First-principles data

When HCOOH* → COOH* + H* on Ru(0001) precovered with 5.9 CO/nm² (1.02 nm² cell) is calculated with harmonic transition-state theory on rev-vdW-DF2 (remark: this method missed its lab check on clean surfaces' barriers; the barrier may be too high, as the path starts above the reactants' lowest state), the log₁₀ of the forward rate constant kf (s⁻¹) at 200 °C is 8.3, the log₁₀ of the forward rate constant kf (s⁻¹) at 300 °C is 9.1, the log₁₀ of the forward rate constant kf (s⁻¹) at 400 °C is 9.7 and the log10 kb (s⁻¹ per site, unit coverages) at 300 °C is 2.7.

We ran optB88-vdW//rev-vdW-DF2 on Al(CH3)2 on Al/Sc-terminated Al3Sc(111) with 8.6 preadsorbed Br atoms/nm² (1.16 nm² cell) (remark: the same calculation in rev-vdW-DF2 missed its lab check on clean surfaces; the layer rearranges into a higher form than its reference, and a lower one may exist; an adsorbed state may be short-lived) and found that its formation energy referenced to solid Al and gas-phase CH4 and H2 is 0.32 eV.